With r2SCAN meta-GGA, we obtain for chromium impurity atoms dissolved in tetragonal Ta$_{4}$N$_{5}$ (I4/m) (rich limits from the elemental reference phases or the onset of spontaneous vacancy formation, neglecting secondary compound phases) (remark: not checked against measurements; this route is in doubt) an equilibrium activation energy for diffusion by the interstitial mechanism, relative to its most stable site (Ta-rich limit) of 4.51 eV and an equilibrium activation energy for diffusion by the interstitial mechanism, relative to its most stable site (N-rich limit) of 6.47 eV.